Relaxed structures from a DFT study of an O vacancy near the interface of monoclinic ZrO2(001) on amorphous SiO2

They can include metastable forms and reference structures, such as a clean host or a free molecule. Learned potentials proposed many of the starting structures, and made any amorphous part.

A periodic cell (O177Si39Zr50, charge -1, net moment 1 μB), relaxed in r2SCAN:
266
Lattice="11.5549 0 0 0.1303 11.6515 0 0 0 26.6745" pbc="T T T"
O 3.525 11.387 0.044
O 10.642 1.817 0.133
O 0.597 4.089 0.076
O 2.938 8.662 0.075
O 8.075 8.883 0.145
O 1.195 6.77 0.187
O 6.294 4.158 0.323
O 2.846 2.269 0.504
O 0.641 9.361 0.477
O 7.545 0.245 0.639
O 9.797 5.327 0.573
Zr 5.773 11.457 0.731
O 5.527 7.045 0.803
Zr 3.593 6.793 1.032
Zr 10.144 9.047 1.03
Zr 0.85 2.215 1.266
Zr 7.893 4.488 1.283
Zr 9.234 0.743 1.441
Zr 4.847 3.184 1.411
Zr 2.483 10.157 1.526
Zr 0.204 5.61 1.628
Zr 6.937 7.991 1.714
O 1.261 0.295 1.788
O 3.746 4.874 1.783
O 8.452 2.674 1.853
O 6.013 9.78 1.935
O 10.829 7.409 2.085
O 5.574 1.428 2.379
O 10.252 10.737 2.448
O 7.874 6.177 2.511
O 3.401 8.446 2.546
O 0.963 3.774 2.581
O 3.969 11.047 2.736
O 10.959 1.708 2.789
O 1.849 6.28 2.766
O 8.759 8.681 2.785
O 6.411 4.003 2.86
O 1.28 9.786 3.222
O 8.232 0.506 3.318
O 3.609 2.82 3.269
O 10.506 5.159 3.315
O 5.975 7.596 3.523
Zr 7.252 2.264 3.738
Zr 2.698 4.608 3.744
Zr 0.397 11.595 3.709
Zr 9.674 7.038 3.833
Zr 4.924 9.402 3.767
Zr 4.038 1.012 4.055
Zr 1.865 8.012 4.117
Zr 10.993 3.332 4.197
Zr 6.428 5.713 4.221
Zr 8.806 10.331 4.184
O 1.996 0.729 4.459
O 4.426 5.356 4.519
O 6.778 10.033 4.537
O 8.974 3.001 4.569
O 11.454 7.668 4.658
O 5.925 1.301 5.065
O 1.345 3.579 5.148
O 3.77 8.169 5.149
O 10.705 10.608 5.124
O 8.344 5.949 5.171
O 4.471 10.771 5.349
O 11.279 1.442 5.41
O 6.708 3.767 5.437
O 2.115 6.011 5.4
O 9.13 8.419 5.47
O 3.637 1.969 5.996
O 10.603 4.372 6.012
O 8.374 11.415 5.961
O 6.056 6.63 6.109
Zr 1.615 1.65 6.377
Zr 8.575 4.053 6.412
Zr 3.971 6.396 6.397
Zr 6.353 11.012 6.351
Zr 11.313 8.671 6.498
Zr 3.042 9.618 6.599
Zr 5.375 2.743 6.744
Zr 10.004 0.389 6.783
Zr 0.807 5.027 6.804
Zr 7.847 7.405 6.832
O 2.083 11.366 7.078
O 4.413 4.532 7.181
O 6.835 9.184 7.201
O 9.11 2.262 7.264
O 11.385 6.802 7.296
O 6.262 1.052 7.701
O 10.875 10.361 7.745
O 1.665 3.317 7.757
O 8.635 5.67 7.834
O 3.967 8.041 7.824
O 0.136 1.2 8.042
O 7.073 3.627 8.049
O 2.455 5.913 8.02
O 1.444 8.964 7.971
O 4.86 10.594 7.969
O 9.408 8.171 8.227
O 8.793 0.053 8.567
O 4.351 2.448 8.623
O 11.249 4.667 8.726
O 6.663 7.063 8.755
Zr 7.946 1.865 8.978
Zr 3.336 4.197 8.985
Zr 5.663 8.866 8.972
Zr 1.183 10.89 8.977
Zr 10.302 6.506 9.162
Zr 4.708 0.564 9.31
Zr 0.131 2.797 9.404
Zr 2.402 7.572 9.388
Zr 9.362 9.901 9.395
Zr 7.127 5.236 9.454
O 2.69 0.335 9.63
O 5.098 4.915 9.933
O 7.389 9.562 9.853
O 9.69 2.349 10.038
O 0.484 7.178 10.1
O 6.579 0.843 10.331
O 2.015 3.112 10.338
O 2.298 9.437 10.288
O 11.23 10.11 10.311
O 8.994 5.365 10.44
O 4.316 7.729 10.451
O 0.439 0.892 10.627
O 7.362 3.306 10.601
O 2.735 5.605 10.611
O 5.12 10.272 10.568
O 9.657 7.931 10.894
O 4.302 1.571 11.181
O 8.953 11.085 11.207
O 11.332 3.774 11.389
Zr 2.279 1.174 11.575
O 6.716 6.194 11.613
Zr 9.258 3.668 11.676
Zr 4.703 6.016 11.655
Zr 7.033 10.562 11.688
Zr 6.106 2.253 11.836
Zr 11.469 8.488 11.797
Zr 3.719 9.49 11.848
Zr 10.59 0.104 11.909
Zr 1.587 4.519 11.976
O 2.856 11.137 12.371
Zr 8.379 7.143 12.483
O 1.855 7.989 12.486
O 4.908 3.894 12.578
O 7.54 8.889 12.551
O 10.958 10.065 12.832
O 7.171 0.755 12.97
O 9.618 1.715 12.969
O 2.489 2.893 12.958
O 7.608 3.18 13.134
O 9.513 5.082 13.114
O 4.262 7.886 13.143
O 5.385 10.671 13.099
O 3.126 5.702 13.155
O 0.592 0.744 13.282
O 10.546 7.34 13.34
O 0.599 5.347 13.461
Si 3.957 3.087 13.632
Si 2.811 7.241 13.58
Si 8.194 1.792 13.749
O 4.712 1.615 13.751
Si 10.704 5.813 13.948
Si 4.978 0.043 14.307
O 1.482 10.031 14.399
O 8.148 6.978 14.493
Si 0.734 11.486 14.604
O 3.84 3.692 15.086
O 2.277 7.593 15.08
O 3.857 11.136 15.124
O 10.8 11.189 15.233
O 8.104 1.747 15.372
O 6.085 0.219 15.467
O 10.617 5.434 15.532
Si 1.548 8.952 15.607
O 9.004 9.207 15.672
O 1.472 0.492 15.839
Si 8.331 7.729 15.888
O 11.566 8.765 16.068
Si 10.385 9.895 16.13
Si 6.795 1.394 16.308
Si 2.859 11.248 16.371
O 5.862 2.725 16.498
Si 4.51 3.637 16.547
O 6.895 7.871 16.597
O 2.396 9.729 16.771
O 4.746 5.188 16.917
O 9.215 6.941 17.024
Si 10.438 5.893 17.078
O 3.394 3.002 17.523
O 3.43 0.344 17.613
O 0.257 6.593 17.565
O 10.247 10.413 17.64
O 4.645 7.777 17.745
O 7.145 0.807 17.774
Si 6.152 8.391 17.911
O 6.372 9.983 17.96
Si 4.246 6.228 18.057
O 10.179 4.732 18.229
O 2.674 6.113 18.316
Si 3.045 1.706 18.41
O 1.479 1.645 18.768
Si 7.028 11.204 18.798
Si 1.212 6.485 18.855
Si 10.075 10.743 19.194
O 6.69 7.812 19.342
O 5.042 5.754 19.378
O 10.74 0.454 19.541
O 8.473 10.865 19.477
O 1.239 7.883 19.643
O 3.982 1.796 19.709
Si 10.817 4.455 19.73
O 0.63 5.324 19.82
Si 0.354 1.497 19.926
O 5.92 11.499 19.936
O 11.169 2.918 20.032
O 10.77 9.565 20.073
Si 6.2 6.523 20.189
O 7.444 5.536 20.406
O 1.783 10.271 20.507
Si 0.683 9.066 20.566
Si 4.8 0.847 20.726
O 9.846 4.887 20.952
O 1.131 1.032 21.293
O 5.825 1.784 21.537
O 3.644 0.063 21.589
Si 8.393 5.038 21.615
O 5.54 6.895 21.629
Si 2.176 11.37 21.652
O 5.295 4.269 22.081
O 0.569 8.583 22.11
O 7.801 3.606 22.169
Si 6.29 3.038 22.425
Si 5.116 5.758 22.706
O 8.389 6.185 22.782
O 1.737 10.705 23.085
O 3.62 5.873 23.238
Si 0.784 9.412 23.486
O 6.121 2.482 23.943
O 6.104 5.874 23.982
Si 7.516 6.623 24.101
O 10.911 9.881 24.053
O 7.269 8.195 24.348
O 10.251 0.675 24.426
O 1.764 4.664 24.431
O 11.369 2.974 24.5
O 3.597 1.438 24.637
O 1.396 8.454 24.631
O 8.412 10.461 24.588
Si 3.269 5.169 24.668
O 10.846 5.497 24.84
Si 9.937 10.834 24.905
Si 4.879 2.425 24.966
O 4.222 3.894 25.002
Si 0.382 4.351 25.149
Si 11.232 1.592 25.288
O 8.283 6.03 25.403
Si 7.413 9.452 25.392
O 1.184 1.033 25.699
O 3.492 6.194 25.837
O 6.069 10.226 25.804
Si 9.832 6.223 25.87
Si 2.816 1.074 26.021
O 10.263 7.74 26.09
Si 1.436 8.249 26.238
O 5.315 1.823 26.418
O 10.098 10.826 26.519

A periodic cell (O177Si39Zr50, charge +2), relaxed in HSE06:
266
Lattice="11.5549 0 0 0.1303 11.6515 0 0 0 26.6745" pbc="T T T"
O 10.605 1.855 0.14
O 0.544 4.114 0.081
O 2.917 8.7 0.139
O 3.483 11.416 0.119
O 1.191 6.803 0.227
O 8.029 8.92 0.155
O 6.217 4.17 0.346
O 2.813 2.288 0.558
O 9.741 5.367 0.602
O 0.627 9.375 0.553
Zr 5.779 11.504 0.638
O 7.531 0.283 0.661
O 5.541 7.056 0.829
Zr 3.612 6.814 0.963
Zr 10.11 9.093 1.005
Zr 0.806 2.251 1.256
Zr 7.806 4.546 1.275
Zr 9.211 0.82 1.428
Zr 4.771 3.208 1.401
Zr 0.135 5.633 1.58
Zr 2.444 10.198 1.575
Zr 6.888 8.083 1.719
O 1.199 0.303 1.82
O 8.386 2.744 1.841
O 3.678 4.922 1.791
O 5.895 9.831 1.931
O 10.819 7.46 2.131
O 5.513 1.489 2.402
O 7.83 6.255 2.535
O 10.213 10.811 2.453
O 0.907 3.835 2.568
O 3.339 8.439 2.606
O 10.931 1.773 2.78
O 1.767 6.306 2.783
O 8.73 8.739 2.763
O 3.88 11.059 2.848
O 6.365 4.082 2.868
O 8.214 0.598 3.318
O 3.576 2.883 3.277
O 10.465 5.225 3.312
O 1.302 9.827 3.384
O 5.9 7.678 3.548
Zr 0.234 0.015 3.7
Zr 7.207 2.346 3.722
Zr 2.661 4.629 3.725
Zr 9.603 7.051 3.759
Zr 4.879 9.468 3.768
Zr 1.771 7.911 4
Zr 4.021 1.08 4.061
Zr 8.76 10.435 4.098
Zr 10.948 3.397 4.188
Zr 6.362 5.761 4.206
O 1.962 0.832 4.431
O 8.934 3.087 4.544
O 4.334 5.478 4.511
O 6.748 10.13 4.477
O 11.405 7.81 4.73
O 5.918 1.363 5.074
O 1.306 3.662 5.141
O 10.656 10.619 5.11
O 8.248 6.004 5.171
O 3.303 8.485 5.289
O 11.251 1.482 5.377
O 6.662 3.834 5.433
O 2.05 6.135 5.412
O 8.997 8.431 5.433
O 4.505 10.815 5.399
O 8.385 11.411 5.943
O 3.624 2.041 5.96
O 10.57 4.445 5.993
O 5.936 6.692 6.082
Zr 1.609 1.757 6.318
Zr 6.412 11.059 6.332
Zr 8.543 4.092 6.398
Zr 3.909 6.395 6.431
Zr 10.717 8.695 6.477
Zr 9.994 0.447 6.758
Zr 5.368 2.773 6.755
Zr 0.754 5.111 6.826
Zr 7.686 7.374 6.846
Zr 3.318 9.835 6.894
O 2.095 11.442 6.975
O 9.066 2.266 7.186
O 4.386 4.579 7.163
O 6.772 9.203 7.155
O 11.398 6.957 7.276
O 6.245 1.059 7.697
O 1.632 3.389 7.74
O 10.929 10.35 7.679
O 8.61 5.704 7.816
O 4.061 8.035 7.826
O 0.143 1.25 7.994
O 7.083 3.635 8.04
O 2.462 5.961 8.047
O 4.854 10.6 7.994
O 9.378 8.255 8.081
O 1.878 9.265 8.295
O 8.879 0.086 8.552
O 4.31 2.466 8.576
O 11.23 4.753 8.657
O 6.704 7.077 8.738
Zr 1.092 11.163 8.914
Zr 7.984 1.894 8.969
Zr 3.343 4.245 9.02
Zr 5.739 8.854 9.04
Zr 10.302 6.562 9.144
Zr 4.744 0.637 9.348
Zr 0.154 2.92 9.422
Zr 9.43 9.934 9.434
Zr 7.158 5.232 9.504
Zr 2.494 7.611 9.48
O 2.725 0.212 9.641
O 7.457 9.598 9.804
O 9.72 2.438 9.93
O 5.135 4.923 9.909
O 0.528 7.146 9.96
O 11.327 10.23 10.223
O 6.628 0.87 10.306
O 2.027 3.205 10.331
O 9.024 5.412 10.443
O 4.44 7.803 10.43
O 0.48 0.986 10.594
O 7.409 3.317 10.588
O 2.852 5.651 10.644
O 5.198 10.305 10.569
O 9.779 7.978 10.768
O 2.125 8.964 11.021
O 4.334 1.63 11.098
O 9.033 11.053 11.189
O 11.34 3.89 11.293
Zr 2.321 1.218 11.579
O 6.745 6.178 11.579
Zr 9.291 3.649 11.666
Zr 4.742 5.968 11.68
Zr 0.101 8.328 11.75
Zr 7.115 10.55 11.696
Zr 6.17 2.228 11.857
Zr 3.87 9.546 11.929
Zr 10.834 11.65 11.899
Zr 1.567 4.638 12.071
O 3.019 11.222 12.332
O 7.588 8.842 12.442
O 5.019 3.875 12.54
Zr 8.461 7.1 12.502
O 1.483 6.985 12.58
O 11.078 9.921 12.715
O 7.247 0.696 12.936
O 9.685 1.662 12.883
O 2.56 2.915 12.89
O 4.009 7.79 13.03
O 7.667 3.094 13.095
O 9.437 4.978 13.149
O 5.476 10.628 13.127
O 0.687 0.624 13.216
O 10.557 7.124 13.226
O 3.289 5.466 13.289
O 4.787 1.609 13.637
Si 4.016 3.115 13.599
Si 2.721 6.959 13.62
Si 8.286 1.724 13.721
O 0.48 4.868 13.659
Si 10.671 5.64 13.995
Si 5.041 0.067 14.291
O 1.585 9.884 14.298
O 8.16 7.006 14.457
Si 0.819 11.346 14.537
O 3.932 3.574 15.095
O 2.294 7.467 15.091
O 10.862 11.07 15.099
O 3.908 11.177 15.085
O 8.199 1.696 15.336
O 6.139 0.261 15.436
O 10.521 5.42 15.586
Si 1.628 8.867 15.582
O 9.076 9.155 15.659
O 1.492 0.356 15.79
Si 8.336 7.717 15.894
O 11.65 8.735 16.05
Si 10.455 9.847 16.103
Si 6.888 1.392 16.305
Si 2.918 11.197 16.349
O 5.989 2.74 16.502
O 6.883 7.907 16.54
Si 4.599 3.595 16.561
O 2.517 9.653 16.692
O 4.758 5.16 16.896
Si 10.387 5.869 17.141
O 9.161 6.915 17.054
O 3.498 2.94 17.529
O 3.426 0.296 17.607
O 0.209 6.572 17.609
O 10.34 10.428 17.584
O 7.208 0.759 17.749
O 4.655 7.734 17.726
Si 6.152 8.364 17.892
Si 4.24 6.191 18.042
O 6.372 9.954 17.978
O 10.141 4.706 18.279
O 2.662 6.082 18.279
Si 3.081 1.666 18.414
O 1.513 1.66 18.757
Si 7.08 11.166 18.787
Si 1.209 6.434 18.867
Si 10.139 10.712 19.151
O 6.712 7.747 19.295
O 5.035 5.714 19.362
O 8.536 10.807 19.42
O 10.796 0.416 19.52
O 4.01 1.72 19.715
O 1.27 7.808 19.693
Si 10.816 4.41 19.76
O 0.636 5.265 19.824
Si 0.391 1.474 19.914
O 6.009 11.494 19.95
O 10.823 9.523 20.02
O 11.174 2.873 20.052
Si 6.203 6.482 20.157
O 7.44 5.497 20.42
O 1.826 10.204 20.526
Si 0.71 9.019 20.571
Si 4.84 0.792 20.733
O 9.85 4.842 20.991
O 1.183 0.989 21.267
O 5.82 1.749 21.578
Si 8.39 5.006 21.625
O 5.535 6.872 21.594
Si 2.217 11.328 21.638
O 3.819 11.648 21.594
O 5.282 4.247 22.094
O 0.549 8.582 22.133
O 7.788 3.588 22.206
Si 6.279 3.019 22.431
Si 5.102 5.75 22.671
O 8.375 6.158 22.799
O 1.754 10.698 23.09
O 3.604 5.856 23.212
Si 0.788 9.427 23.485
O 6.078 2.492 23.967
O 6.061 5.901 23.972
Si 7.483 6.621 24.08
O 10.923 9.906 24.079
O 7.262 8.199 24.348
O 10.233 0.701 24.445
O 11.351 3.002 24.505
O 1.728 4.725 24.458
Si 3.251 5.187 24.641
O 8.409 10.472 24.591
O 3.552 1.438 24.678
O 1.376 8.497 24.681
O 10.801 5.525 24.872
Si 9.931 10.853 24.897
Si 4.832 2.439 24.962
O 4.157 3.897 25.048
Si 0.347 4.385 25.142
Si 11.204 1.628 25.291
O 8.229 6.052 25.421
Si 7.403 9.459 25.362
O 1.148 1.094 25.775
O 3.492 6.228 25.81
O 6.067 10.257 25.787
Si 9.771 6.242 25.877
Si 2.786 1.097 26.064
O 10.223 7.748 26.153
Si 1.421 8.287 26.272
O 5.262 1.833 26.433
O 10.072 10.845 26.526

A periodic cell (O177Si39Zr50, charge +1, net moment 1 μB), relaxed in HSE06:
266
Lattice="11.5549 0 0 0.1303 11.6515 0 0 0 26.6745" pbc="T T T"
O 10.606 1.855 0.148
O 0.546 4.123 0.092
O 2.905 8.718 0.133
O 8.023 8.916 0.139
O 3.486 11.426 0.12
O 1.193 6.814 0.242
O 6.224 4.189 0.356
O 2.809 2.301 0.559
O 9.734 5.365 0.58
O 0.612 9.384 0.559
O 7.525 0.285 0.658
Zr 5.771 11.504 0.659
O 5.505 7.084 0.817
Zr 3.582 6.835 0.988
Zr 10.094 9.09 1.006
Zr 0.806 2.256 1.27
Zr 7.822 4.538 1.283
Zr 9.206 0.811 1.437
Zr 4.776 3.225 1.42
Zr 0.137 5.643 1.605
Zr 2.442 10.198 1.587
Zr 6.875 8.077 1.709
O 1.203 0.314 1.825
O 8.386 2.731 1.85
O 3.671 4.941 1.803
O 5.904 9.832 1.922
O 10.763 7.439 2.082
O 5.508 1.489 2.401
O 10.209 10.803 2.447
O 7.807 6.244 2.514
O 0.911 3.83 2.581
O 3.325 8.449 2.607
O 10.925 1.772 2.785
O 1.731 6.323 2.836
O 8.71 8.744 2.756
O 3.889 11.063 2.837
O 6.365 4.068 2.875
O 8.205 0.585 3.319
O 3.573 2.893 3.276
O 10.435 5.2 3.29
O 1.299 9.839 3.38
O 5.911 7.671 3.538
Zr 0.23 0.021 3.71
Zr 7.211 2.337 3.731
Zr 2.656 4.656 3.738
Zr 9.588 7.05 3.756
Zr 4.876 9.458 3.779
Zr 4.016 1.085 4.058
Zr 1.777 7.971 4.101
Zr 8.754 10.418 4.112
Zr 10.949 3.402 4.192
Zr 6.368 5.761 4.207
O 1.961 0.833 4.437
O 4.353 5.461 4.522
O 6.735 10.12 4.489
O 8.937 3.077 4.551
O 11.351 7.716 4.65
O 5.911 1.358 5.073
O 1.309 3.677 5.148
O 10.64 10.642 5.093
O 8.262 6.003 5.164
O 3.499 8.43 5.243
O 11.256 1.485 5.383
O 6.671 3.825 5.438
O 2.083 6.138 5.447
O 9.03 8.445 5.426
O 4.472 10.828 5.392
O 8.366 11.416 5.948
O 3.625 2.059 5.955
O 10.576 4.443 5.997
O 5.974 6.685 6.088
Zr 1.613 1.755 6.326
Zr 6.379 11.055 6.33
Zr 8.55 4.091 6.399
Zr 3.944 6.396 6.435
Zr 10.851 8.685 6.427
Zr 9.989 0.435 6.748
Zr 5.367 2.773 6.754
Zr 0.772 5.106 6.828
Zr 7.734 7.396 6.836
Zr 3.237 9.785 6.837
O 2.118 11.481 7.013
O 9.063 2.265 7.187
O 4.406 4.577 7.18
O 6.781 9.207 7.155
O 11.426 6.937 7.276
O 6.241 1.056 7.698
O 10.953 10.366 7.668
O 1.646 3.39 7.751
O 8.622 5.71 7.814
O 4.044 8.03 7.818
O 0.132 1.273 7.997
O 7.09 3.641 8.043
O 4.821 10.591 7.974
O 2.478 5.954 8.071
O 9.427 8.254 8.083
O 1.926 9.306 8.397
O 8.884 0.084 8.551
O 4.31 2.458 8.578
O 11.232 4.749 8.66
O 6.713 7.087 8.734
Zr 1.091 11.183 8.914
Zr 7.985 1.892 8.961
Zr 3.349 4.242 9.026
Zr 5.731 8.865 9.013
Zr 10.312 6.566 9.135
Zr 4.738 0.62 9.333
Zr 0.156 2.922 9.421
Zr 9.442 9.927 9.406
Zr 7.159 5.243 9.491
Zr 2.501 7.614 9.483
O 2.724 0.227 9.667
O 7.46 9.601 9.789
O 9.719 2.439 9.933
O 5.142 4.926 9.914
O 0.534 7.148 9.966
O 11.328 10.225 10.225
O 6.628 0.862 10.299
O 2.025 3.204 10.342
O 9.021 5.416 10.445
O 4.441 7.804 10.428
O 0.477 0.987 10.598
O 7.407 3.315 10.584
O 5.198 10.303 10.559
O 2.86 5.64 10.665
O 9.782 7.967 10.781
O 4.34 1.627 11.098
O 2.124 8.939 11.075
O 9.035 11.046 11.183
O 11.336 3.898 11.297
Zr 2.328 1.211 11.575
O 6.749 6.179 11.582
Zr 9.288 3.651 11.656
Zr 4.745 5.966 11.681
Zr 7.12 10.544 11.675
Zr 6.171 2.222 11.842
Zr 0.107 8.32 11.755
Zr 3.872 9.54 11.927
Zr 10.832 11.638 11.89
Zr 1.567 4.631 12.074
O 3.031 11.221 12.348
O 7.592 8.837 12.434
O 5.025 3.871 12.542
Zr 8.468 7.098 12.48
O 1.478 6.96 12.596
O 11.08 9.916 12.723
O 7.245 0.69 12.931
O 9.687 1.653 12.882
O 2.562 2.91 12.895
O 4.011 7.785 13.035
O 7.668 3.09 13.091
O 5.485 10.617 13.126
O 0.684 0.619 13.215
O 9.433 4.974 13.15
O 10.562 7.117 13.236
O 3.298 5.458 13.304
O 4.788 1.602 13.639
Si 4.02 3.11 13.594
Si 2.726 6.95 13.622
Si 8.286 1.719 13.71
O 0.477 4.848 13.672
Si 10.671 5.629 13.992
Si 5.044 0.059 14.281
O 1.586 9.879 14.302
O 8.158 7.005 14.45
Si 0.818 11.341 14.531
O 3.934 3.56 15.095
O 2.301 7.464 15.097
O 10.867 11.065 15.11
O 3.917 11.163 15.087
O 8.197 1.692 15.33
O 6.136 0.256 15.436
O 10.515 5.411 15.587
Si 1.631 8.861 15.582
O 9.076 9.151 15.664
O 1.496 0.355 15.783
Si 8.332 7.712 15.882
O 0.098 8.725 16.051
Si 10.459 9.838 16.103
Si 6.888 1.389 16.296
Si 2.919 11.193 16.341
O 5.991 2.737 16.509
O 6.881 7.909 16.536
Si 4.599 3.59 16.557
O 2.513 9.652 16.696
O 4.752 5.157 16.892
Si 10.376 5.864 17.135
O 9.148 6.908 17.051
O 3.499 2.94 17.532
O 3.423 0.295 17.603
O 0.193 6.572 17.613
O 10.344 10.413 17.589
O 7.211 0.755 17.743
O 4.65 7.732 17.719
Si 6.148 8.361 17.886
Si 4.231 6.189 18.034
O 6.366 9.952 17.982
O 10.134 4.699 18.275
O 2.652 6.084 18.27
Si 3.078 1.663 18.409
O 1.509 1.661 18.751
Si 7.078 11.166 18.783
Si 1.199 6.432 18.864
Si 10.138 10.707 19.151
O 6.702 7.742 19.291
O 5.019 5.712 19.357
O 8.534 10.804 19.418
O 10.794 0.413 19.515
O 4.002 1.717 19.713
O 1.262 7.804 19.695
Si 10.807 4.406 19.755
O 0.629 5.26 19.82
Si 0.389 1.471 19.909
O 6.011 11.501 19.948
O 11.169 2.87 20.049
O 10.82 9.523 20.028
Si 6.189 6.477 20.153
O 7.425 5.489 20.406
O 1.825 10.201 20.523
Si 0.707 9.017 20.576
Si 4.838 0.796 20.733
O 9.837 4.84 20.981
O 1.183 0.985 21.259
O 5.813 1.758 21.576
Si 8.377 5.012 21.617
O 5.522 6.871 21.587
Si 2.216 11.324 21.637
O 3.819 11.645 21.589
O 5.27 4.253 22.096
O 0.551 8.58 22.136
O 7.777 3.597 22.205
Si 6.268 3.026 22.438
Si 5.094 5.756 22.677
O 8.365 6.18 22.771
O 1.753 10.696 23.086
O 3.601 5.871 23.224
Si 0.78 9.431 23.489
O 6.074 2.495 23.969
O 6.068 5.91 23.962
Si 7.485 6.643 24.065
O 10.912 9.923 24.06
O 7.25 8.219 24.328
O 10.232 0.711 24.446
O 11.351 3.008 24.517
O 1.734 4.716 24.463
O 8.403 10.482 24.581
O 3.553 1.454 24.685
Si 3.249 5.199 24.658
O 1.361 8.504 24.686
O 10.815 5.534 24.865
Si 9.924 10.863 24.895
Si 4.833 2.452 24.977
O 4.171 3.915 25.045
Si 0.351 4.389 25.155
Si 11.204 1.631 25.302
O 8.243 6.07 25.389
Si 7.394 9.473 25.358
O 1.149 1.092 25.771
O 3.477 6.239 25.823
O 6.062 10.272 25.782
Si 9.78 6.254 25.868
Si 2.785 1.106 26.072
O 10.229 7.763 26.122
Si 1.406 8.298 26.282
O 5.264 1.852 26.444
O 10.065 10.849 26.519
